DFT results

Calculations on TaVTi4Ga2 (I4/mmm) ((001)-plane biaxial strain: +2%) with SevenNet-l3i5 (machine-learned potential) (remark: doubtful: it relaxed to a cell whose proportions differ from the given one's by over 8%) yield an energy relative to the unstrained structure of 1.679 meV atom⁻¹ and a mean in-plane stress σ∥ (positive = tensile) of 0.905 GPa.
Calculations on CsSnH (Ama2) with PET-OMAD-S (machine-learned potential) yield a formation energy of -0.25 eV/atom.
Calculations on AgLu2AsSe2 (I-4m2) with optB88-vdW yield a softest optical mode frequency at q = 0 (negative if unstable) of 28.25 cm^-1.
Calculations on Ca6Mg2N (Fm-3m) with DFT-LDA yield a softest optical mode frequency at q = 0 (negative if unstable) of 48.83 cm^-1.
Calculations on GeSb3 (R-3m) with DFT-LDA (remark: doubtful) yield a DOS near EF (about ±0.4 eV) of 0.368 states/eV per atom.
Calculations on Mn6InGaC2 (Fm-3m) (under uniaxial strain of -1% in the [001] direction) with PET-OMat-S (machine-learned potential) yield an atomic volume of 11.5 Å3/atom.
With BEEF-vdW, we obtain for GeSiCSn (P-4m2) a formation energy of 0.53 eV/atom.
With r²SCAN, we obtain for LaInTe2 (R3m) a directional harmonic mean hole mass ⟨1/mh*⟩⁻¹ of 0.263 m0.
With r²SCAN, we obtain for Cd3HgSe4 (Pm-3m) a DOS near EF (about ±0.4 eV) of 0.190 states/eV per atom and a highest zone-center phonon frequency of the computed cell of 159.2 cm^-1.
With GGA-PBEsol, we obtain for ScCoC2 (Amm2) an atomic volume of 10.2 Å3/atom.
With GGA-PBEsol, we obtain for Pd6Te3Se (R3) a DOS near EF (about ±0.4 eV) of 0.357 states/eV per atom, a Hill shear modulus of 33.71 GPa, a Young's modulus (Voigt–Reuss–Hill average) of 90.66 GPa, a highest zone-center phonon frequency of the computed cell of 211.8 cm^-1, a formation energy referenced to the R32 phases of Pd3Te2 and Pd3Se2 of 2.397 meV atom⁻¹ and an isotropic Poisson ratio (VRH) of 0.345.
With HSEsol, we obtain for IrAgZn4Si2 (P-6m2) (in the unit cell of IrRhZn4Si2) a calculated VBM–CBM gap of 0.00 eV.
Calculations on AgGaTeS (I212121) with evGW0@r2SCAN yield a calculated VBM–CBM gap of 1.61 eV.
With HSE06+BSE, we obtain for Rb2NaLuF6 (I4/m) (remark: doubtful) a binding energy of the lowest zero-momentum exciton of 3.507 eV, an EX (lowest bright state) of 5.526 eV and an index of refraction n at a wavelength of 589 nm accounting for electron-hole attraction of 1.491.
Calculations on Lu3Cu2AgO6 (C2/m) with r2SCAN+rVV10 yield an atomic volume of 14.7 Å3/atom.
With r²SCAN, we obtain for wurtzite AlSb (P63mc) ((0001)-plane biaxial strain: -1.5%) an a-axis lattice constant of 4.294 Å, a length of lattice vector c of 7.233 Å, a ρ of 4.278 g/cc, an average nearest-neighbor distance of 2.650 Å, a shortest Al–neighbor distance in the first coordination shell of 2.650 Å and a distance from Al to its farthest first-shell neighbor of 2.680 Å. In experiments on unstrained AlSb (F-43m), the density is 4.26 g/cm³ (300 K).
Calculations on Y4TiAl5 (P4/mmm) with GGA-PBEsol yield a net spin moment of 0.07 μ_B/atom.
With GGA-PBEsol, we obtain for BAl2P2As (P3m1) an atomic volume of 18.2 Å3/atom.
Calculations on CrIr5 (Cmmm) with GGA-PBEsol yield an atomic volume of 13.6 Å3/atom.
Calculations on NiPtF6 (R-3) (+1.5% (10-10) biaxial strain, out-of-plane dimension fixed) with HSE yield a net spin moment of 0.25 μ_B/atom. In experiments on unstrained NiPtF6 (LiSbF6 type, R-3), the saturation moment per atom is 0.136 μB (4.2 K, magnetization vs 1/H).
With HSE, we obtain for RuNiZn2 (P4/mmm) (in the unit cell of FeNiZn2) a DOS near EF (about ±0.2 eV) of 0.695 states/eV per atom and a mean Fermi speed of 4.424 10⁵ m/s.
Calculations on CoNiAgIr (Pmm2) (under uniaxial strain of +0.5% in the [010] direction) with HSE yield a DOS near EF (about ±0.2 eV) of 0.334 states/eV per atom, a degree of spin polarisation around EF of -17.04 %, a largest atomic spin magnetic moment of 2.352 μB, an energy relative to the unstrained structure of 0.254 meV atom⁻¹ and a tension-positive uniaxial stress of 1.232 GPa.
Calculations on Mg2YSi2 (P4/mmm) (+1.6% (001) biaxial strain, out-of-plane dimension fixed) with HSEsol yield a DOS near EF (about ±0.2 eV) of 0.260 states/eV per atom, an energy relative to the unstrained structure of 5.736 meV atom⁻¹ and a mean in-plane stress σ∥ (positive = tensile) of 2.837 GPa.
Calculations on Rb2VF4 (I4/mmm) ((001)-plane biaxial strain: +0.5%) with MACE-MPA-0+D3(BJ) (machine-learned potential) yield a highest zone-center phonon frequency of the computed cell of 459.4 cm^-1, an energy relative to the unstrained structure of 0.309 meV atom⁻¹ and a mean in-plane stress σ∥ (positive = tensile) of 0.542 GPa.